First-principles data

Calculations on SnSb2O6 in #146 (uniaxial strain ∥ [11-20]: +1%) with DFT-LDA yield a conduction-band effective mass of 1.34 m0.
Calculations on MgI2O6 in P21 (+4.5% shear strain between [010] and [001]) with HSE06@PBE yield a calculated minimum direct energy gap of 4.860 eV.
With MACE-MPA-0 (machine-learned potential), we obtain for CdZrNi2In in #65 (uniaxial strain ∥ [001]: -0.5%) (remark: doubtful: it relaxed to a cell whose proportions differ from the given one's by over 8%) a strain energy of 0.061 meV atom⁻¹ and a σ_uniaxial (tensile > 0) of -0.231 GPa.
Calculations on Sc4In3N7 in #12 (uniaxial strain ∥ [010]: +2%) with optB88-vdW yield a directionally averaged hole effective mass (harmonic mean) of 0.455 m0.
With HSE06@PBE, we obtain for Sr3CdF8 in #221 a calculated minimum direct energy gap of 6.968 eV.
Calculations on Fe3Au3O8 in #155 (-3% biaxial strain parallel to (0001)) with DFT (PBE) (remark: doubtful) yield a strain energy of 10.11 meV atom⁻¹.
With rev-vdW-DF2, we obtain for GaBNSb in #25 (pressurized to 3 GPa) a density of states within about 0.2 eV of the Fermi energy of 0.242 states/eV per atom.
Calculations on In8P3As5 in Pm (+2% biaxial strain in the (001) plane, other dimensions held) with DFT (PBEsol) yield a calculated band gap Eg of 0.00 eV.
With MS2, we obtain for Ca2LiGe in #216 a volume of 24.3 Å3/atom.
Calculations on a two-dimensional crystal of niobium(IV) selenide (NbSe2) (in-plane uniaxial ε = +1%, ⊥ shortest lattice translation) with optB88-vdW yield a work function Φ of 5.71 eV.
Calculations on AlSbO2Se2 in #65 with TPSS (remark: doubtful: it includes the strain energy of another functional's geometry) yield an enthalpy of formation of -1.01 eV per atom.
Calculations on TiMoSe2S2 in #187 (-2% biaxial strain parallel to (0001)) with PBE+D3(BJ) yield a volume of 18.5 Å3/atom.
Calculations on CsAlMnO4 in #44 with r2SCAN meta-GGA yield a maximum spin magnetic moment on a single atom of 2.810 μ_B.
With DFT-LDA, we obtain for V3GeN in Cmcm (at 2.5 GPa) a calculated band gap Eg of 0.00 eV.
With PET-OMat-S (machine-learned potential), we obtain for CoPdSi2Ge2 in #166 a volume of 15.6 Å3/atom.
Calculations on InTaAs2Cl2 in #6 (+0.8% biaxial strain parallel to (001)) with PBE+D3(BJ) yield a strain energy of 0.426 meV atom⁻¹ and an average in-plane stress (tensile positive) of 0.421 GPa.